DFT results

Task: estimate the r2SCAN+rVV10 result for Re(0001) on Pb-ended PbTiO3(100) (tetragonal perovskite structure).
Answer: interface distance d_int 2.43 Å

Task: estimate the r2SCAN+rVV10 result for RuAl(110) on ScN(001) (rock salt structure).
Answer: interface distance d_int 2.32 Å

Q: What does r2SCAN+rVV10 give for Ru(0001) on CaTiO3(001) (orthorhombic perovskite structure)?
A: The interface distance d_int is 1.62 Å.

Q: What does r2SCAN+rVV10 give for a film of RuAl(110) on ThO₂(111)?
A: The interface distance d_int is 1.66 Å.

Q: What does r2SCAN+rVV10 give for a film of Cu₃Au(111) on LaAlO₃(10−10)?
A: The interface distance d_int is 1.92 Å.

Task: estimate the r2SCAN+rVV10 result for a film of CuAu(101) on PbO(001).
Answer: interface distance d_int 2.71 Å

Task: estimate the r2SCAN+rVV10 result for In(101) on ZnO(11−20) (wurtzite structure).
Answer: interface distance d_int 2.12 Å

Q: What does r2SCAN+rVV10 give for a film of Ir(001) on B-terminated YB₂(0001)?
A: The interface distance d_int is 1.46 Å.

Q: What does r2SCAN+rVV10 give for a film of V(110) on InTaO₄(010)?
A: The interface distance d_int is 1.14 Å.

Task: estimate the r2SCAN+rVV10 result for a film of Ni(001) on Al-terminated LiAlO₂(101).
Answer: interface distance d_int 1.49 Å

Task: estimate the r2SCAN+rVV10 result for a film of TiN(001) on BeO(11−20).
Answer: interface distance d_int 2.75 Å

Q: What does r2SCAN+rVV10 give for a film of Au(111) on MoO₃(100)?
A: The interface distance d_int is 2.65 Å.

Q: What does r2SCAN+rVV10 give for CuPd(110) on LiCl(110) (rock salt structure)?
A: The interface distance d_int is 2.48 Å.

Task: estimate the r2SCAN+rVV10 result for a film of Pt(111) on TeO₂(101).
Answer: interface distance d_int 2.11 Å

Q: What does r2SCAN+rVV10 give for a film of Fe(110) on Mg-terminated KMgF₃(001)?
A: The interface distance d_int is 2.50 Å.

Q: What does r2SCAN+rVV10 give for a film of Cu(111) on baddeleyite-type ZrO₂(−111)?
A: The interface distance d_int is 1.72 Å.

Q: What does r2SCAN+rVV10 give for a film of Ir(001) on LaOCl(001)?
A: The interface distance d_int is 2.36 Å.

Q: What does r2SCAN+rVV10 give for a film of CuPd(110) on baddeleyite-type HfO₂(111)?
A: The interface distance d_int is 1.71 Å.

Task: estimate the r2SCAN+rVV10 result for Be(0001) on ZrO2(101) (tetragonal zirconia structure).
Answer: interface distance d_int 0.79 Å

Q: What does r2SCAN+rVV10 give for a film of Ag(001) on La₂SiO₅(−101)?
A: The interface distance d_int is 2.04 Å.

Q: What does r2SCAN+rVV10 give for a film of Ni(001) on BaWO₄(101)?
A: The interface distance d_int is 2.09 Å.

Q: What does r2SCAN+rVV10 give for a film of Ag(111) on rock salt-type TaN(110)?
A: The interface distance d_int is 2.37 Å.

Q: What does r2SCAN+rVV10 give for Co(0001) on LaPO4(001) (monazite structure)?
A: The interface distance d_int is 1.69 Å.

Task: estimate the r2SCAN+rVV10 result for Ir(001) on HfO2(001) (tetragonal zirconia structure).
Answer: interface distance d_int 1.67 Å

Q: What does r2SCAN+rVV10 give for a film of Pd(001) on YVO₄(110)?
A: The interface distance d_int is 1.77 Å.

Task: estimate the r2SCAN+rVV10 result for Os(0001) on PbF2(110) (fluorite structure).
Answer: interface distance d_int 2.14 Å

Task: estimate the r2SCAN+rVV10 result for Tl(0001) on TiO2(110) (rutile structure).
Answer: interface distance d_int 2.19 Å

Task: estimate the r2SCAN+rVV10 result for a film of Pt(111) on WSi₂(001).
Answer: interface distance d_int 1.84 Å

Q: What does r2SCAN+rVV10 give for a film of Ir(001) on diamond-type C(111)?
A: The interface distance d_int is 1.90 Å.

Q: What does r2SCAN+rVV10 give for a film of Ag(111) on corundum-type Al₂O₃(0001)?
A: The interface distance d_int is 2.30 Å.

Q: What does r2SCAN+rVV10 give for a film of Al(111) on K-terminated KMgF₃(001) (remark: the interface didn't stay intact)?
A: The interface distance d_int is 2.60 Å.

Q: What does r2SCAN+rVV10 give for a film of Pb(111) on BP(110)?
A: The interface distance d_int is 2.29 Å.